DFT results

crystal, symmetry, system, functional, remark, result
RuCuBi₂O₆, "R3, rhombohedral", external pressure of 4 GPa, PBEsol+DMFT, not the ground state, largest long-lived d-shell local moment in the paramagnetic state 1.575 μB; largest equal-time local magnetic moment of any d shell 1.969 μB
V₂ReCuAs₂, "Imma, orthorhombic", -, PBEsol+DMFT, -, largest long-lived d-shell local moment in the paramagnetic state 0.170 μB; largest equal-time local magnetic moment of any d shell 1.829 μB; quasiparticle mass enhancement 1.175
MoCl₆, "P3̄1m, trigonal", external pressure of 2 GPa, PBEsol+DMFT, -, largest long-lived d-shell local moment in the paramagnetic state 0.000 μB; largest equal-time local magnetic moment of any d shell 1.700 μB
TiMo₄, "R3̄m, rhombohedral", -, PBEsol+DMFT, -, largest long-lived d-shell local moment in the paramagnetic state 0.079 μB; largest equal-time local magnetic moment of any d shell 1.756 μB; quasiparticle mass enhancement 1.101
BaNi₂P₂, "I4/mmm, tetragonal", "biaxial ε∥ = +1.2%, (001) plane", PBEsol+DMFT, -, largest long-lived d-shell local moment in the paramagnetic state 0.056 μB; largest equal-time local magnetic moment of any d shell 1.007 μB; quasiparticle mass enhancement 1.183
Pd2Si, Fm-3m, -, PBEsol+DMFT, -, largest long-lived d-shell local moment in the paramagnetic state 0.028 μB; largest equal-time local magnetic moment of any d shell 0.757 μB; quasiparticle mass enhancement 1.022
NbPdGa, "P6̄m2, hexagonal", -, PBEsol+DMFT, -, largest long-lived d-shell local moment in the paramagnetic state 0.149 μB; largest equal-time local magnetic moment of any d shell 1.765 μB; quasiparticle mass enhancement 1.120
TaW₃Nb₂, "Cmm2, orthorhombic", constrained to the TaW₃Mo₂ lattice, PBEsol+DMFT, -, largest long-lived d-shell local moment in the paramagnetic state 0.111 μB; largest equal-time local magnetic moment of any d shell 1.727 μB; quasiparticle mass enhancement 1.046
TiZrTa₂Ge₂, "I4mm, tetragonal", -, PBEsol+DMFT, -, largest long-lived d-shell local moment in the paramagnetic state 0.113 μB; largest equal-time local magnetic moment of any d shell 1.620 μB; quasiparticle mass enhancement 1.060
rhombohedral MoS₂, -, external pressure of 2 GPa, PBEsol+DMFT, -, largest long-lived d-shell local moment in the paramagnetic state 0.000 μB; largest equal-time local magnetic moment of any d shell 1.725 μB
hexagonal Fe₃Sn, -, "biaxial ε∥ = +1.2%, (0001) plane", PBEsol+DMFT, -, largest long-lived d-shell local moment in the paramagnetic state 1.933 μB; largest equal-time local magnetic moment of any d shell 2.407 μB
CsPdH₃, "P6₃/mmc, hexagonal", -, PBEsol+DMFT, -, largest long-lived d-shell local moment in the paramagnetic state 0.011 μB; largest equal-time local magnetic moment of any d shell 0.730 μB; quasiparticle mass enhancement 1.014